At the harmonic transition-state theory on optB88-vdW//rev-vdW-DF2 level, the reaction CH2NH* → CH2* + NH* on Cu(111) (remark: the same calculation in rev-vdW-DF2 missed its lab check on barriers) shows a log10(k_f/s⁻¹) at 200 °C of -4.6, a log10(k_f/s⁻¹) at 300 °C of -1.8, a log10(k_f/s⁻¹) at 400 °C of 0.2, a log₁₀(k_−1/s⁻¹), reverse step, per site with θ = 1 for each reacting adsorbate, T = 300 °C of 6.2 and a log10 of the fraction of gas-phase collisions with the surface that lead to reaction at 300 °C of -11.6. At the transition-state theory with Eckart tunneling on r2SCAN-D4//ωB97X-D3(BJ) level, the exchange reaction BCl3(g) + Al(C2H5)3(g) → BCl2CH2CH3(g) + Al(C2H5)2Cl(g) (remark: not checked against measurements; overstated, as the saddle lies below the reactants) shows a log10 rate constant (cm3 molecule-1 s-1, 100 °C, high-P limit) of -15.0, a log10 rate constant (cm3 molecule-1 s-1, 200 °C, high-P limit) of -15.0, a log10 rate constant (cm3 molecule-1 s-1, 300 °C, high-P limit) of -15.0 and a log10 rate constant (cm3 molecule-1 s-1, 400 °C, high-P limit) of -14.9.